{"formula": "amorphous In-Zn oxide (In:Zn = 2:1)", "case": "O atom (bonded to 3 In and 1 Zn; 3.24 Å from the defect) at interstitial H (charge -1; as a hydroxyl; nearest metals Zn at 2.5 Å, In at 2.6 Å, In at 2.6 Å, Zn at 2.7 Å and In at 2.9 Å)", "xc": "HSE06 on r2SCAN geometries", "remark": "such values missed their lab check; a learned potential made the glass; it may ionize in a larger cell; metals trap two of the electrons, and in HSE06 such forms are almost never as stable as charge +1; includes a lasting rearrangement of the glass", "¹⁷O QCC (C_Q) [MHz]": 1.91}
{"formula": "reaction Mo(N(CH3)2)4(g) + 24/13 SiH4(g) → Mo(s) + 24/13 SiH3N(CH3)2(g) + 24/13 HN(CH3)2(g) + 4/13 C2H6(g) + 2/13 N2(g)", "xc": "CCSD(T) with measured sublimation enthalpies", "ΔrH(298 K) [eV]": -2.97}
{"formula": "CuAl2", "sg": "I4/mcm", "case": "Y on Al's site, rich limits set by the pure elements or spontaneous vacancies, ignoring other compounds", "xc": "optB86b-vdW on r2SCAN geometries", "remark": "not checked against measurements", "heat of solution of bulk yttrium at the Cu-rich limit [eV]": -0.93, "heat of solution of bulk yttrium at the Al-rich limit [eV]": -0.69}
{"formula": "silicon (Si)", "case": "complex of Ga on a lattice site and S on a lattice site, charge 0, spin 1/2, about C3v symmetry, nucleus: Si with 4 Si at 2.36 Å, 4.5 Å from the atom with the most spin, mean of 3 alike", "xc": "HSE06", "remark": "probably depends on the cell's size", "Voronoi spin population of the atom [electrons]": 0.001, "spin-up minus spin-down s occupation in the atom's PAW sphere [electrons]": 0.001}
{"formula": "gas-phase protonolysis TS for SiH(CH3)3 + CH3CH2OH → Si(CH3)3(OCH2CH3) + H2", "case": "on the singlet surface", "xc": "ωB97X-D3(BJ)", "imaginary-mode wavenumber (magnitude) [1/cm]": 884, "bond length d_Si–H of the additional bond between the two reacting species [angstrom]": 1.98, "Mayer bond index of the additional Si–H bond joining the two reactants": 0.16, "Hirshfeld partial charge summed over the first reactant's atoms [e]": -0.12}
{"formula": "disilicon dinitride oxide (Si2N2O)", "sg": "Cmc2_1", "case": "complex of Al at the Si position and P at the Si position, charge -1, spin 1/2, about C1 symmetry, nucleus: N with 1 P at 1.71 Å and 2 Si at 1.73 to 1.74 Å, 1.71 Å from the atom with the most spin", "xc": "HSE06", "remark": "this charge is never the stable one", "local p-channel spin population (PAW-sphere projection) [electrons]": 0.013}
{"formula": "gallium(III) nitride (GaN)", "case": "complex of Al at the Ga position and Mn at the Ga position, charge +1, spin 3/2, about C1 symmetry, nucleus: Ga with 4 N at 1.93 to 2.00 Å, 3.22 Å from the atom with the most spin", "xc": "r2SCAN on HSE06 geometries", "remark": "the isotropic part lacks core polarization; in a test radical the isotropic part was over 25% off the all-electron value", "A_iso(⁶⁹Ga) [MHz]": 31.8, "Ga-69 dipolar hyperfine constant A_dip (A∥ = A_iso + 2A_dip) [MHz]": 1.89}
{"formula": "diamond C(111):H surface (one H per top-layer C)", "case": "band of the C-H stretch of CH bonded to three C (the higher in wavenumber of 2 such; 3 modes per cell) at the reacting site after the step C-H* + Hf(NMe2)4 → C-Hf(NMe2)3* + HNMe2, supercell cross-section 0.9 nm²", "xc": "r2SCAN+rVV10", "remark": "the product may have lower forms", "average length of the stretching bonds [angstrom]": 1.099, "Cartesian interatomic force constant along the bond [eV/Å²]": 27.5}
{"formula": "substitutional Ge_(1−x)Be_x (Fd-3m, x = 3.12%, [Be] = 1.4×10²¹ cm⁻³)", "case": "periodic array of neutral dopants, at the undoped r2SCAN lattice, conduction band edge taken at L", "xc": "r²SCAN", "remark": "not checked against measurements", "SOC correction to EV − EF in a rigid-band model of the pristine host at equal hole density [eV]": 0.094}
{"formula": "bare Ru(0001) surface", "case": "band of the bend of CH bonded to two C, Pt and Ru (mixed with the C-C stretch of CH bonded to two C, Pt and Ru; the 2nd highest in wavenumber of 8 such; 2 modes per cell) at the reacting site after the step Pt(MeCp)Me3 → C9H15Pt* + H* (Pt(MeCp)Me3 dissociates at a C-H bond of the ring's methyl), supercell cross-section 1.0 nm²", "xc": "r2SCAN+rVV10", "remark": "such values missed their lab check in r2SCAN+rVV10; the product may have lower forms", "lowest harmonic frequency in the band [1/cm]": 1316, "ν̃_harm of the band's highest-wavenumber component [1/cm]": 1321}
{"formula": "cubic calcium fluoride", "case": "Y at the Ca position, spin state with total moment 1 μB for defect charge 0 and 0 μB for defect charge -1, metastable form of the defect at charge -1", "xc": "r²SCAN", "remark": "one charge is never the lowest (negative U); one charge would lose its carrier to a band; such barriers missed their lab check, and real ones can be far lower", "classical electron-capture energy barrier from the crossing of the configuration-coordinate curves, initial charge 0 [eV]": 0.48}
{"formula": "hafnium monocarbide (HfC)", "sg": "Fm-3m", "case": "F at an interstitial site, minimum-energy configuration, F_C plus kicked-out C, F coordination 6 Hf + 1 C, off-lattice host C, F2(g) as the F reservoir", "xc": "PBEsol on rescaled r2SCAN geometries", "remark": "not checked against measurements", "heat of solution without zero-point correction [eV]": 0.31, "energy of dissolution (r2SCAN ZPVE included) [eV]": 0.33}